Computed values

| Compound | Case | Functional | Remark | Result |
|---|---|---|---|---|
| Ge(OH)₂F-GeH₃ + F⁻ reaction in water (Ge-Ge cleavage, Ge cluster model) | 3 further explicit waters, etchant at 1 mol/L, associative path | ωB97M-V/SMD//B3LYP-D4 | this method missed its lab check | electronic energy of the third intermediate relative to the separated reactants (with the bond broken and a new group on the center) 43.5 kJ/mol; electronic energy of the fourth transition state relative to the separated reactants (2 H transfers) 63.4 kJ/mol; electronic energy of the product complex relative to the separated reactants -72.6 kJ/mol |
| the aqueous cleavage of the Si-H bond of SiH2(NH2)-H (a cluster model of hydrogen-rich nitride or polysilazane) by OH⁻ | 3 further explicit waters, etchant at 1 mol/L, associative path | ωB97M-V/SMD//B3LYP-D4 | this method missed its lab check | electronic energy of the third intermediate relative to the separated reactants (adduct) -70.5 kJ/mol; electronic energy of the fourth transition state relative to the separated reactants (Si-H breaks) -19.5 kJ/mol; electronic energy of the fourth intermediate relative to the separated reactants (with the bond broken and a new group on the center) -57.0 kJ/mol; electronic energy of the fifth transition state relative to the separated reactants (Si-N breaks and 2 H transfers) -43.7 kJ/mol; electronic energy of the product complex relative to the separated reactants -115.8 kJ/mol |
| reaction in water of the HF₂⁻ anion with the silicon nitride model compound SiF₃-NHSiH₃ to break the Si–N bond | 4 further explicit waters, etchant at 1 mol/L, associative path | ωB97M-V/SMD//B3LYP-D4 | this method missed its lab check | electronic energy of the third intermediate relative to the separated reactants (adduct) -131.8 kJ/mol; electronic energy of the fourth transition state relative to the separated reactants (Si-N breaks and H transfer) -84.5 kJ/mol; electronic energy of the product complex relative to the separated reactants -151.9 kJ/mol |
| the aqueous cleavage of the Si-O bond of SiF3-OAl(OH)3⁻ (a cluster model of a silicate of Al) by HF2⁻ | 3 further explicit waters, etchant at 1 mol/L, associative path | ωB97M-V/SMD//B3LYP-D4 | this method missed its lab check; continuum solvation is poor at so high a charge; includes the metal's uptake of water; the metal may hold too few waters; forms with a further bridge, which can be much lower, were left out | electronic energy of the third intermediate relative to the separated reactants (adduct) -82.0 kJ/mol; electronic energy of the fourth transition state relative to the separated reactants (Si-O breaks) -56.1 kJ/mol; electronic energy of the product complex relative to the separated reactants -108.0 kJ/mol |